Simulation summary

compound & space group & case & functional & result \\
\hline
Y2ScAlO6 & R3 & - & r2SCAN & lattice parameter a 5.427 Å; c lattice constant 13.51 Å \\
Na3As-type sodium phosphide & - & tin atom occupying a phosphorus lattice site (Sn_{P}), 1 in every 6 substituted & PBE & lattice parameter a 5.041 Å; c lattice constant 9.052 Å; doped-site bond distance d_avg, averaged over the 11 nearest neighbours 3.218 Å; volumetric strain based on volume per atom 5.755 % \\
rhombohedral NiClBr & R3m & - & PBE+D3(BJ) & lattice parameter a 3.550 Å; c lattice constant 17.59 Å; crystallographic density D_x 4.515 g cm⁻³; ⟨d_NN⟩ 2.444 Å; mean interlayer spacing ⟨d⟩ 5.864 Å \\
orthorhombic NbMoB4 & Pmmm & oxygen atom occupying a boron lattice site (O_{B}) (site 1 of 2), 1 in every 16 substituted & PBEsol & lattice parameter a 3.085 Å; unit cell dimension b 3.216 Å; c lattice constant 5.452 Å; doped-site bond distance d_avg, averaged over the 3 nearest neighbours 1.988 Å; volumetric strain based on volume per atom 1.685 % \\
tetragonal ScSi2NbO8 & I-4m2 & iron atom occupying a silicon lattice site (Fe_{Si}) (site 1 of 2), 1 in every 6 substituted & r2SCAN & lattice parameter a 6.522 Å; c lattice constant 5.974 Å; doped-site bond distance d_avg, averaged over the 4 nearest neighbours 1.749 Å; volumetric strain based on volume per atom 1.708 % \\
hexagonal InAl3C3 & P-6m2 & nitrogen atom occupying a carbon lattice site (N_{C}) (5-fold site), 8.33% N substitution & LDA & lattice parameter a 3.362 Å; c lattice constant 9.370 Å; doped-site bond distance d_avg, averaged over the 5 nearest neighbours 2.045 Å; volumetric strain based on volume per atom -1.154 % \\
Pt5InP & P4/mmm & Ge substituting for P, 1 in 4 & PBE & lattice parameter a 4.007 Å; c lattice constant 7.098 Å; doped-site bond distance d_avg, averaged over the 8 nearest neighbours 2.522 Å; volumetric strain based on volume per atom 0.938 % \\
orthorhombic Zn3O2S & Imm2 & - & PBE & lattice parameter a 3.478 Å; unit cell dimension b 10.43 Å; c lattice constant 4.831 Å; crystallographic density D_x 4.929 g cm⁻³; ⟨d_NN⟩ 2.062 Å; minimum nearest-neighbour distance 2.012 Å \\